Computed values

Within PBEsol, the (11-20) facet of rhombohedral TiNiSi4 [R-3m, #166] (9.1 Å film) is found to have a mean NN distance of 2.326 angstrom, a height difference between the highest and lowest nuclei in the film of 7.381 angstrom and a shortest interatomic contact of 2.255 angstrom.

The (11-20) facet of trigonal CdZnSe2 [P3m1, #156] (6.1 Å film) was studied in r²SCAN+D4, where its electron affinity χ equals 3.56 eV.